Simulation summary

## clean Co(0001), surface Co atom (bonded to 9 Co, and to C of the adsorbate; level with the adsorbate-free surface's top heavy atom; one of 2 alike) beside intact adsorbed C2H4, coverage 1.19 per nm²
RPBE ΔSCF on r²SCAN+rVV10 geometries results
remark: its calibration, in a metal, may not carry over; about the mean of a spin-split line
BE(Co 2p3/2) relative to the Fermi edge with single-line experimental calibration: 778.15 eV

## initially bare Ir(100), after adsorbing 10.2 I per nm², reaction I(g) → I(surface), 1.18 nm² cell
rev-vdW-DF2//r²SCAN+rVV10 results
remark: r2SCAN+rVV10 missed its lab check; a rebuilt layer, which a real surface needn't reach
avg. reaction energy, zero to current coverage: -2.46 eV

## O/Ru(0001) at θ = 1/4 ML, hcp hollow sites, (2×2), band of the skeletal bend at CH bonded to two C and Pt (mixed with the skeletal bend at C bonded to three C and Pt; the lower in wavenumber of 2 such; one mode per cell) at the reacting site after the step Pt(MeCp)Me3 → Pt(MeCp)Me2* + Me*, 1.0 nm² cell
PBEsol results
remark: such values missed their lab check in r2SCAN+rVV10; the product may have lower forms
wave number (harmonic): 299 cm^-1

## Si–O cleavage reaction Si(OSiH3)(CH3)2–OSiH3 + 2 HF in water (cluster model of low-k OSG), 3 further explicit waters, etchant at 1 mol/L, its parts already together, an alternative to the lowest path found, associative path
ωB97M-V/SMD//B3LYP-D4 results
remark: this method missed its lab check
activation free energy at 25 °C (largest rise from the reactants or any earlier minimum): 78.2 kJ/mol

## surface reaction MoOCl3_ads → MoCl3_ads + O_ads on Mo(110) with 7.1 × 10¹⁴ cm⁻² of preadsorbed CH3, 1.12 nm² cell
harmonic transition-state theory on r²SCAN+rVV10//rev-vdW-DF2 results
remark: the same calculation in rev-vdW-DF2 missed its lab check on clean surfaces' barriers; the layer rearranges into a higher form than its reference, and a lower one may exist; the saddle has no imaginary mode on a rigid slab; may be too fast, as any rise to the separated fragments isn't counted; further bonds break past the saddle
200 °C forward rate constant, log10(k/s⁻¹): 6.7
300 °C forward rate constant, log10(k/s⁻¹): 7.7
400 °C forward rate constant, log10(k/s⁻¹): 8.3

## amorphous In-Ga-Zn oxide (In:Ga:Zn = 3:1:2), 12 O atoms (those within 4 Å of the defect) at an O vacancy (charge +2; the missing O was bonded to 2 In and 1 Zn; nearest metals Zn at 2.2 Å, In at 2.6 Å, In at 2.6 Å, Zn at 2.9 Å and In at 3.1 Å)
r2SCAN results
remark: not checked against measurements; a learned potential made the glass; without the cell's charged background, about 0.2 eV higher per unit of positive charge
mean initial-state ΔEB(O 1s) relative to the same atoms with no defect: 0.35 eV

## amorphous In-Zn mixed oxide with a molar In-to-Zn ratio of 1:3, O atom (of a hydroxyl; neighbours Zn at 2.04 Å (which has 4 O), Zn at 2.14 Å (5 O), In at 2.21 Å (6 O); H at 1.015 Å; 1.01 Å from the defect) at interstitial H (charge -1; as a hydroxyl; nearest metals Zn at 2.3 Å, Zn at 2.5 Å, Zn at 2.7 Å, In at 2.7 Å and In at 2.7 Å)
LAK ΔSCF on r²SCAN geometries results
remark: a learned potential made the glass; it may ionize in a larger cell; metals trap two of the electrons, and in HSE06 such forms are almost never as stable as charge +1; without the cell's charged background, about 0.2 eV higher per unit of positive charge
oxygen 1s core-level binding energy minus its mean value in the film without defects: 0.95 eV

## CH3NC(CH3)NCH2 surface species on a NiAl(100) slab with aluminum termination
detailed balance with unit sticking on r²SCAN+rVV10//rev-vdW-DF2 results
remark: the same calculation in rev-vdW-DF2 missed its lab check on binding energies
log10 of the desorption rate constant in s⁻¹ at 200 °C: -28.1
log10 of the desorption rate constant in s⁻¹ at 300 °C: -19.8
log10 of the desorption rate constant in s⁻¹ at 400 °C: -14.0

## the reaction WF6* + AlH3* → WF5* + AlH3F* on W(110)
r²SCAN+rVV10//rev-vdW-DF2 results
remark: this method puts whole depositions too far uphill; an adsorbed state has a lower form, perhaps behind a barrier
energy change of the surface reaction, each species adsorbed on its own: -3.14 eV

## vitreous GeSe2, one NH3 molecule
transition-state theory on r²SCAN+rVV10 results
remark: not checked against measurements; a learned potential made the glass; may hold only below about 10^2 Pa; uncertain by an order of magnitude or more; a real film may be far more permeable; in some cells a lower path may be missing, or the top is approximate, as no saddle converged, or one of the path's saddles is unconfirmed, so the barrier may be too low
log10 permeability in mol/(m s Pa) at 25 °C (dilute-gas limit, median of 5 cells): -20.3

## wurtzite AlN (P63mc), Zn on Al's site next to Zr on Al's site, charge +1, spin 1/2, about Cs symmetry, nucleus: Zn with 4 N at 1.96 to 2.18 Å, part of the defect, 2.18 Å from the atom with the most spin
DD-PBE0 on HSE06 geometries results
quadrupole coupling constant of ⁶⁷Zn: 49.0 MHz
integrated spin magnetization in the atom's Voronoi volume: 0.051 electrons

## zinc indium gallium oxide ZnInGaO4 (R3m), Ag_{In} center, ordered model, neutral, 2 unpaired electrons
r2SCAN results
on-site spring constant k_min of silver in the most compliant direction: 12.2 eV/Å²
on-site IFC of Ag (intermediate axis): 18.2 eV/Å²
maximum principal value of the onsite force-constant tensor Φii of the silver atom: 18.2 eV/Å²

## amorphous phase of In-Ga-Zn-O with 1:4:1 cation stoichiometry, O atom (bonded to 2 Ga and 1 Zn; 3.35 Å from the defect) at an O vacancy (charge 0; the missing O was bonded to 1 In, 2 Ga and 1 Zn; nearest metals Ga at 1.5 Å, Zn at 1.7 Å, Ga at 2.3 Å, In at 2.3 Å and Ga at 3.5 Å)
LAK on r²SCAN geometries results
remark: such values missed their lab check; a learned potential made the glass
C_Q (e²qQ/h) of ¹⁷O: 4.00 MHz

## bixbyite-structure In2O3(111) surface hydroxylated with 3.4 bridge-bonded OH per nm², reaction O-H* + InMe2(dmp) → O-InMe2* + NMe2Pr (first ligand exchange; dmp = 3-dimethylaminopropyl), 1.78 nm² cell
RPBE//r²SCAN+rVV10 results
remark: not checked against measurements; a bond of the adsorbed molecule has already changed
E_ads before reaction (negative = bound): 0.68 eV

## Si3H8* → SiH3SiH2SiH2* + H* on Co/Si-terminated CoSi(100) with 3.2 Me-amd per nm², 1.56 nm² cell, Me-amd: N,N'-dimethylacetamidinate
r²SCAN+rVV10//rev-vdW-DF2 results
remark: the same calculation in rev-vdW-DF2 missed its lab check on clean surfaces' barriers; it may split as it lands; the layer has a lower arrangement that the search missed; the slab's lower magnetic state isn't used
intrinsic activation energy of the surface step, from the adsorbed reactant: 0.51 eV

## m-HfO2, (Ti_{Hf}–Ba_{Hf}) defect complex, in its lowest form at each charge
DD-r²SCAN results
remark: the supercell may bias an open shell's anisotropy; not checked against measurements
∂E^f/∂ε_biax, (001) plane, tensile ε > 0, q = -3, EF = VBM: -396 meV/%
strain sensitivity of the charged-state formation energy at the VBM, q = -3, uniaxial tensile stress along [100], signed per unit tensile strain: -259 meV/%

## amorphous phase of In-Ga-Zn-O with 2:1:2 cation stoichiometry, Ga atom (bonded to 4 O; 3.55 Å from the defect) at interstitial H (charge -1; as a hydroxyl; nearest metals Zn at 2.4 Å, Zn at 2.5 Å, In at 2.7 Å, In at 2.9 Å and In at 3.0 Å)
r2SCAN results
remark: such values missed their lab check; a learned potential made the glass; it may ionize in a larger cell; metals trap two of the electrons, and in HSE06 such forms are almost never as stable as charge +1; includes a lasting rearrangement of the glass
⁷¹Ga quadrupole coupling constant (C_Q): 19.4 MHz
quadrupolar asymmetry parameter ηQ: 0.31

## gaseous ZrF2Cl2, name: dichlorodifluorozirconium
binary-encounter-Bethe (BEB) theory on G0W0 levels//ωB97X-D3(BJ) results
remark: not checked against measurements
electron-impact ionization rate constant (Maxwellian EEDF, Te = 2 eV): 1.3e-16 m³/s
electron-impact ionization rate constant (Maxwellian EEDF, Te = 3 eV): 1.5e-15 m³/s
electron-impact ionization rate constant (Maxwellian EEDF, Te = 5 eV): 1.2e-14 m³/s
electron-impact ionization rate constant (Maxwellian EEDF, Te = 10 eV): 7.5e-14 m³/s

## layered hexagonal (held flat) GaN with Mg on 25% of the cation sites and Sn on 25% of the cation sites, stress-free, one quasi-random Ga24Mg12Sn12N48 cell
r²SCAN+rVV10 results
effective coordination number (ECN) of Ga: 3.7
mean bond length at Ga sites: 1.976 Å
effective coordination number (ECN) of Mg: 4.3
mean bond length at Mg sites: 2.117 Å
effective coordination number (ECN) of Sn: 4.5
mean bond length at Sn sites: 2.100 Å

## α-cristobalite SiO2(101) surface with 4.9 single silanol groups per nm², band of the free O-H stretch of hydrogen-bonded OH2 bonded to Y (one mode per cell) at the reacting site before the step Y-O-H* + HfCl4 → Y-O-HfCl3* + HCl (earlier: YCp3 binds at O-H and loses Cp as CpH, then H2O replaces the grafted group's Cp with OH, releasing CpH (twice)), 1.6 nm² cell
PBEsol results
remark: such values missed their lab check in r2SCAN+rVV10; one OH had gained or lost an atom beforehand, which the equation doesn't show
wave number (harmonic): 3709 cm^-1

## t-phase ZrO2 (space group P42/nmc) with 3.12 cation% Ge and 3.12 cation% Ce, stress-free, one quasi-random Zr30GeCeO64 cell
HSE06 results
remark: not checked against measurements
pseudocubic lattice parameter, shortest axis: 5.080 Å
bpc (apc ≤ bpc ≤ cpc): 5.083 Å
long-axis lattice parameter of the pseudocubic cell: 5.206 Å

## gas-phase dissociation TeH(OtBu)⁺ → TeH⁺ + OtBu
ωB97M-V//ωB97X-D3(BJ) results
remark: not checked against measurements; the ion is at best metastable
D(0 K): 3.12 eV

## Si(111), with one H on each top Si atom, C atom (in C5H3F6O2; bonded to 3 F and C; one of 2 alike) of reacted hexafluoroacetylacetone (enol) (turned into C5H3F6O2 (with H from the slab, on Si)), coverage 0.87 per nm²
PBEsol ΔSCF on r²SCAN+rVV10 geometries results
remark: not checked against measurements; other products may be lower; less sure, as electrons probably drifted into a level that the hole pulls down
C 1s BE shift relative to the free Hhfac molecule (C bonded to 3 F and C), 2-atom average: -1.88 eV

## P migration (outward) at Al3Ti(110) (Al termination), 1.4 P atoms/nm², from its most stable site up to 2.15 Å deep to that on the surface
RPBE on rescaled rev-vdW-DF2 geometries results
remark: not checked against measurements; a host atom moved far off its site; metastable, as a structure with a displaced host atom lies over 1 eV lower; the saddle leads to a state with a displaced host atom; not the effective barrier, as the route passes a lower minimum that would trap the atom
energy of the saddle point relative to the starting site, without zero-point energy: 0.20 eV

## F-43m InP containing 3.1×10²⁰ cm⁻³ of Sb_P defects (1.56% of P sites), periodic array of neutral dopants, at the undoped r2SCAN+rVV10 lattice, no spin-orbit coupling
LAK on r²SCAN geometries results
remark: not checked against measurements
electron–dopant coupling strength (RMS matrix element × cell volume, Δk = 0.93 Å⁻¹, 0.88 eV from the CB edge): 43 eV Å³

## Ge-O bond cleavage in Ge(OH)3-OGe(OH)3 by (COOH)2(aq), with Ge(OH)3-OGe(OH)3 as a model cluster for GeO2, 3 further explicit waters, etchant at 1 mol/L, associative path
PBE0-D3(BJ)/SMD//B3LYP-D4 results
remark: this method missed its lab check
Gibbs free energy of the fourth transition state (H transfer) relative to the separated reactants at 25 °C: 19.2 kJ/mol
free energy ΔG of the fourth reaction intermediate referenced to infinitely separated reactants (adduct, 25 °C): 15.5 kJ/mol
Gibbs free energy of the fifth transition state (2 H transfers) relative to the separated reactants at 25 °C: 26.6 kJ/mol
G_rel of the 5th intermediate (adduct, T = 25 °C, referenced to separated reactants): 21.5 kJ/mol
G_rel of the product complex (25 °C, reference: infinitely separated reactants): 8.1 kJ/mol

## Co substituting for Al at the Σ3 (111)[1-10] symmetric tilt grain boundary in IrAl with the CsCl structure, one solute atom per 0.62 nm²
r2SCAN results
remark: not checked against measurements; the fracture surfaces are metastable
Rice-Wang embrittlement energy per solute atom, signed negative for embrittlers and positive for cohesion enhancers, solute at its lowest-energy site on either fracture surface: 0.01 eV
segregation-induced change in ideal work of fracture per unit area, solute at its most stable site on either fracture surface: 0.00 J m-2
segregation energy at the free surface for the solute in its preferred site on either fracture surface, zero at a substitutional site in bulk IrAl (negative = segregates): 0.41 eV

## interstitial H near the interface of SiO2 on Si(001) (model 2), 7.0 Å into the Si from interface 2, bonded to 2 Si at charge +1, bonded to 1 Si at charge -1
HISS results
remark: one site in one model; its depth differs with its charge; the same calculation in HSE06 missed its lab check
+1/-1 trap level above the silicon valence band edge: 1.04 eV

## reaction CO* → C* + O* on Si-terminated tetragonal WSi2(112) precovered with 14.5 Si per nm², 1.24 nm² cell
rev-vdW-DF2 results
remark: the surface itself rearranges; the search may have missed a lower arrangement of the layer
carbon-oxygen distance in the activated complex (bond being broken): 1.64 Å
imaginary frequency of the transition state (magnitude, rigid slab): 88 cm^-1
net Bader charge of the adsorbate at the transition state: -2.84 e
zero-point energy correction to the forward activation energy: -0.03 eV

## α-Al2O3 (R-3c), Ag_{Al} center, net spin 0 μB at charge +2 and 1 μB at charge +1
DD-r²SCAN results
ε(+/2+) − Ev: 1.47 eV
Ec − ε(+/2+): 8.68 eV

## niobium silicide NbSi2 (P6222), vacancy-assisted gold migration, on Si's site, paired with a vacancy of Si
optB86b-vdW on r²SCAN geometries results
remark: not checked against measurements; activation energies built on it missed their lab check
Em along [001]: 0.80 eV
upper bound on the migration barrier for three-dimensional diffusion: 0.99 eV
E_saddle,max (solute hops) − E_min (solute–vacancy pair): 0.66 eV

## rutile SnO2, Zn_{Sn} center, charge +1, spin 3/2, about Cs symmetry, nucleus: Sn with 6 O at 2.00 to 2.16 Å, 2.16 Å from the atom with the most spin, mean of 2 alike
HSE06 results
remark: a lower, rearranged state exists; the isotropic part lacks core polarization
isotropic component of the tin-119 hyperfine tensor: 47.7 MHz
anisotropic ¹¹⁹Sn hyperfine coupling constant b (A∥ = a + 2b): 2.13 MHz